PtAu3 (#47); r2SCAN-L; DOS within ~0.2 eV of EF 0.365 states/eV per atom; ⟨vF⟩ 7.936 10⁵ m/s